| Crystal | Symmetry | Case | observed | Method | Remark | Result |
|---|---|---|---|---|---|---|
| Al2AsSb | R3m | +1.6% biaxial strain in the (0001) plane | - | DFT-PBE | doubtful: the gap is so narrow that the bands may be inverted | CBM effective mass 0.07 mₑ |
| C1 Hf4 N3 | R-3m | - | - | DFT (LDA) | doubtful: it includes the strain energy of another functional's geometry | enthalpy of formation -1.94 eV per atom |
| SrVAs2 | P21/c | - | - | DFT-r2SCAN | - | net magnetization 0.25 Bohr magnetons per atom |
| bcc Fe | - | - | saturation moment per atom = 2.216 μB (near 0 K) | DFT-PBE | - | net magnetization 2.20 Bohr magnetons per atom |
| Mg1 S4 Zn3 | P3m1 | - | - | DFT-PBEsol | - | min. optical phonon freq. at Γ (imag. as negative) 51.52 cm⁻¹; direction-averaged optical dielectric constant 5.517; long-wavelength index of refraction (isotropic average) 2.349; n<sub>e</sub> − n<sub>o</sub> -0.019 |
| YGaAl2N4 | P-42m | - | - | DFT-PBEsol | - | CBM effective mass 0.23 mₑ |
| orthorhombic tridymite (SiO<sub>2</sub>) | C222<sub>1</sub> | - | SiO2 (phase not stated): band gap = 9.0 eV (300 K) | DFT-PBEsol | - | computed electronic band gap 5.58 eV |
| As2 B4 Ga1 N3 | R3m | - | - | PET-MAD-S 1.6 (machine-learned potential) | without LO-TO splitting | highest Γ-point phonon frequency 1128 cm⁻¹ |
| As1 Se3 Sn1 | - | 2D sheet, in-plane uniaxial ε = +4.8%, ⊥ shortest lattice translation, other dimensions kept constant | - | DFT (LDA) | - | valence band maximum below the vacuum level 5.48 eV |
| SnZnO2 | P4mm | - | - | PBE+D3(BJ) | - | enthalpy of formation -1.15 eV per atom |
| C1 Ge1 Si1 Sn1 | P3m1 | +2.4% axial strain in the [0001] direction | - | DFT-PBEsol | - | avg. transverse strain ε<sub>T</sub> -0.310 % |
| Ba2 O8 Y1 Zn4 | Cmmm | at the lattice parameters of Ba<sub>2</sub>YCu<sub>4</sub>O<sub>8</sub> | - | DFT-r2SCAN | doubtful: the average over energy may be far from the value at the Fermi level itself, and can even change the other way | DOS near E<sub>F</sub> (about ±0.4 eV) 0.196 states/eV per atom |
| rock-salt SnC | - | - | - | PET-OMat-S (machine-learned potential) | - | average volume per atom 13.7 Å³ per atom |
| As2 Cr2 I2 V1 | C2/m | +2.4% axial strain in the [001] direction | - | DFT-PBEsol | - | net magnetization 1.27 Bohr magnetons per atom |
| O8 Si3 Zr1 | Fmm2 | -3% [001] uniaxial strain, lateral dimensions fixed | - | DFT-PBE | - | average nearest-neighbour interatomic distance 1.638 Å; shortest O–neighbor distance in the first coordination shell 1.607 Å; longest O–neighbour distance in the first coordination sphere 1.623 Å |
| hexagonal Mg<sub>2</sub>Ni | P6<sub>2</sub>22 | (11-20)-plane biaxial strain: +1%, cell clamped out of plane | - | EAM (force field) | doubtful: it relaxed to a cell whose proportions differ from the given one's by over 8% | total energy per atom referenced to zero strain 1.509 meV/atom; average in-plane stress (σ<sub>xx</sub> + σ<sub>yy</sub>)/2 (tensile > 0) 1.207 GPa |
| Pd4 S5 Se3 | R3 | - | - | DFT-PBE | - | computed electronic band gap 0.00 eV |
| As1 Ba1 Cd2 P1 | P4mm | - | - | DFT-PBE | - | average volume per atom 30.5 Å³ per atom |
| BaSrHf2O6 | P4/mmm | -0.8% biaxial strain in the (110) plane | - | RPBE | - | average volume per atom 14.7 Å³ per atom |
| AgAlTe2 | I-42d | - | - | DFT-PBE | - | directionally averaged hole effective mass (harmonic mean) 0.247 mₑ |
| Sr2ZrSnO6 | P4/m | +2% biaxial strain in the (001) plane | - | rigid-ion Morse (force field) | - | total energy per atom referenced to zero strain 9.920 meV/atom; average in-plane stress (σ<sub>xx</sub> + σ<sub>yy</sub>)/2 (tensile > 0) 5.577 GPa |
| Mo4IrPt2Ag | Pmm2 | +1.5% biaxial strain in the (001) plane | - | DFT-r2SCAN | - | DOS near E<sub>F</sub> (about ±0.2 eV) 0.667 states/eV per atom; total energy per atom referenced to zero strain 11.19 meV/atom; average in-plane stress (σ<sub>xx</sub> + σ<sub>yy</sub>)/2 (tensile > 0) 7.690 GPa |
| Ca1 F1 Mg1 N1 | I-4m2 | - | - | PET-MAD-S 1.6 (machine-learned potential) | - | average volume per atom 13.4 Å³ per atom |
| PtCuAl3 | P3m1 | - | - | EAM (force field) | doubtful: it relaxed to a cell whose proportions differ from the given one's by over 8%; without LO-TO splitting | highest Γ-point phonon frequency 332 cm⁻¹ |